Computed values

## NiSb2F8·6H2O [P21/c]
r²SCAN+U+rVV10 results
calculated band gap: 5.06 eV

## La2GdSbO7 [No. 74]
HSE06 results
calculated band gap: 4.38 eV

## NpTa2N4 [No. 63]
HSE06 results
calculated band gap: 0.00 eV

## FePdPt6 [No. 123]
HSE06 results
calculated band gap: 0.00 eV

## Pd15Sn4Sb [No. 123]
r2SCAN results
calculated band gap: 0.00 eV

## Fr2AuBr7 [No. 139]
HSE06 results
calculated band gap: 1.95 eV

## C8H18F6O6P2S2 [R-3m]
HSE06 results
calculated band gap: 6.82 eV

## Gd2RuOsP2O2 [P-4m2]
HSE06 results
calculated band gap: 0.00 eV

## MnPd4Pt [Cmmm]
r2SCAN results
calculated band gap: 0.00 eV

## Sr3(BO3)2 (strontium orthoborate) [No. 167]
HSE06 results
calculated band gap: 6.29 eV

## AgGaSiSe4 [No. 82]
r²SCAN+rVV10 results
calculated band gap: 2.18 eV
expt.: AgGaSiSe4 (orthorhombic): band gap 2.42 eV (100 K)

## VMo8 [No. 139]
r2SCAN results
calculated band gap: 0.00 eV

## Pr3Au3Bi4 [No. 220]
HSE06 results
remark: 4f levels left out
calculated band gap: 0.74 eV

## K3Dy2HoSe6 [No. 12]
r²SCAN+rVV10 results
remark: 4f levels left out
calculated band gap: 2.24 eV

## Co3OF5 [No. 2]
r²SCAN+U results
calculated band gap: 1.35 eV

## CsRb2H3 [No. 164]
HSE06 results
calculated band gap: 3.54 eV

## RbAuSiH6 [No. 1]
HSE06 results
calculated band gap: 4.88 eV

## WMo2Cl12 [P-31m]
HSE06 results
calculated band gap: 1.59 eV

## BaFeN3 [No. 12]
HSE06 results
calculated band gap: 0.00 eV

## AuHI [No. 69]
r²SCAN+rVV10 results
calculated band gap: 1.73 eV

## NiTc2O8 [No. 164]
HSE06 results
calculated band gap: 4.18 eV

## LiPaICl4 [C2/m]
HSE06 results
calculated band gap: 3.01 eV

## Fe2NiPt [No. 47]
HSE06 results
calculated band gap: 0.00 eV

## Ba5PdAg2O [Cmc21]
HSE06 results
calculated band gap: 0.00 eV